Simulation summary

LDA on r2SCAN+rVV10 geometries run on orthorhombic (Pca2_1) Hf0.5Zr0.5O2(001) ferroelectric capacitor with Zr(0001) electrodes at zero bias, 8 cation planes thick, ordered alloy, hcp Zr strained to fit the film, abrupt single-domain model, polarization counted from cubic fluorite, polarized from bottom to top, with one O moved from the film's outermost layer into the electrode at the top interface, one per 79 Å², neutral cell (remark: the same calculation in r2SCAN+rVV10 missed its lab check; the electrode is strained by up to 6.6%; an electrode reconstructed) finished: energy to transfer that O atom into the electrode = -0.59 eV
RPBE on r2SCAN+rVV10 geometries run on orthorhombic (Pca2_1) HfO2(001) ferroelectric capacitor with Rh(110) electrodes at zero bias, 8 cation planes thick, fcc Rh strained to fit the film, abrupt single-domain model, polarization counted from cubic fluorite, polarized from bottom to top, with one O moved from the film's outermost layer into the electrode at the bottom interface, one per 79 Å², neutral cell (remark: the same calculation in r2SCAN+rVV10 missed its lab check) finished: energy to transfer that O atom into the electrode = 3.07 eV